Calculated properties

| formula | case | theory | Ti-I distance (bond that the reaction breaks) [Å] | Ti-I Mayer bond order (bond that the reaction breaks) | B-H distance (bond that the reaction breaks) [Å] | B-H Mayer bond order (bond that the reaction breaks) | Ti-H distance (bond that the reaction forms) [Å] | Ti-H Mayer bond order (bond that the reaction forms) |
|---|---|---|---|---|---|---|---|---|
| reactant complex (RC) for the ligand-exchange reaction TiH₂I₂ + BH₃ → TiH₃I + BH₂I in the gas phase | singlet spin state | ωB97X-D3(BJ) | 2.51 | 1.27 | 1.28 | 0.63 | 1.88 | 0.34 |